SCAN run on AgSnBi (space group F-43m, cubic), neutral Sn self-interstitial (Sn_i), 24-atom supercell, referenced to the pure elements (remark: doubtful: it includes the strain energy of another functional's geometry) finished: defect formation enthalpy ΔHf = 1.3 eV